First-principles data

- amorphous 5:1:6 indium-gallium-zinc oxide, O atom (bonded to 1 In and 3 Zn at 1.96 to 2.22 Å), defect-free, quenched sample 3: HSE06 on r2SCAN geometries (remark: such values missed their lab check; a learned potential made the glass) ¹⁷O quadrupole coupling C_Q (eQV_zz/h) -1.39 MHz
- amorphous In-Ga oxide (In:Ga = 1:5), O atom (bonded to 1 In and 2 Ga; 2.83 Å from the defect) at an O vacancy holding one H (charge +1; as H on metal; the missing O was bonded to 3 Ga; nearest metals Ga at 1.8 Å, Ga at 1.8 Å, Ga at 2.2 Å, Ga at 3.5 Å and Ga at 3.9 Å): LAK on r2SCAN geometries (remark: such values missed their lab check; a learned potential made the glass) ¹⁷O quadrupole coupling C_Q (eQV_zz/h) 4.67 MHz
- amorphous Ga-Zn-O with Ga:Zn = 1:2, O atom (bonded to 1 Ga and 3 Zn; 3.80 Å from the defect) (the higher in coupling of 2 such) at interstitial H (charge +1; as a hydroxyl; nearest metals Ga at 2.4 Å, Zn at 2.5 Å, Zn at 2.5 Å, Zn at 2.6 Å and Zn at 2.8 Å): LAK on r2SCAN geometries (remark: such values missed their lab check; a learned potential made the glass; includes a lasting rearrangement of the glass; the sign means little, as η is near 1) ¹⁷O quadrupole coupling C_Q (eQV_zz/h) 3.34 MHz
- InGaZnO4 in the amorphous phase, O atom (bonded to 1 In, 1 Ga and 2 Zn; 3.97 Å from the defect) at an O vacancy holding one H (charge -1; as H on metal; the missing O was bonded to 2 Ga and 1 Zn; nearest metals Zn at 1.6 Å, Ga at 1.8 Å, Ga at 1.9 Å, Zn at 3.2 Å and In at 3.3 Å): LAK on r2SCAN geometries (remark: such values missed their lab check; a learned potential made the glass; it may ionize in a larger cell; metals trap two of the electrons, and in HSE06 such forms are almost never as stable as charge +1) ¹⁷O quadrupole coupling C_Q (eQV_zz/h) 2.67 MHz